binary-encounter-Bethe (BEB) theory on Hartree-Fock orbitals with an ωB97M-V threshold gives gaseous TaOI (name: iodooxotantalum) (remark: not checked against measurements; Hartree-Fock's electronic state may differ from DFT's; a ground state's spin is unsure) a Maxwellian-averaged ionization rate coefficient at an electron temperature of 2 eV of 6.3e-16 m³/s, a Maxwellian-averaged ionization rate coefficient at an electron temperature of 3 eV of 4.1e-15 m³/s, a Maxwellian-averaged ionization rate coefficient at an electron temperature of 5 eV of 2.2e-14 m³/s and a Maxwellian-averaged ionization rate coefficient at an electron temperature of 10 eV of 9.6e-14 m³/s. optB88-vdW//r2SCAN+rVV10 gives the reaction HfCl4 → HfCl3* + Cl* at a full inhibitor layer of methanesulfonic acid (bound by MeSO3H → CH3SO3* + ½ H2; 6.1 per nm²) on bare W(110) slab (cell footprint 1.48 nm²) (remark: not checked against measurements; an inhibitor lifts off the surface, over an unknown barrier; from a constrained structure, not a true saddle; includes a rearrangement of the surface; the inhibitors move aside, over an unknown barrier) an energy of the transition state with respect to the separated reactants of -0.62 eV, a reaction barrier from the adsorbed state of 0.52 eV and a TS energy on the inhibited surface relative to that on the uninhibited surface, each at its best site of 1.83 eV. rev-vdW-DF2 predicts that solid Hf(C5H5)2(CH3Se)2 (CH3Se has SMILES C[Se-]) (molecules packed in space group P41212, Z(primitive) = 4) (remark: this method missed its lab check on differences between like compounds) has a ZPE(gas) − ZPE(crystal) of -2.0 kJ/mol. r2SCAN+rVV10 gives one HCl molecule in a-Si:H with 10 at.% H (H$_{12}$Si$_{108}$ model) (site: one cell's bottleneck, ring: 11 Si, center to nearest atom of undisturbed glass: 1.25 Å, shortest contact: H–H 1.99 Å) (remark: a learned potential made the glass; for the intact gas, which may also react with the glass) a distance covered in the barrier-crossing hop of 6.2 Å, a maximum host-atom displacement between the endpoints of the migration step of 0.9 Å, a single-hop migration barrier from the shallower site (coarser settings) of 1.10 eV and a barrier height of that single hop above the lower of its two minima, at coarser numerical settings of 2.49 eV.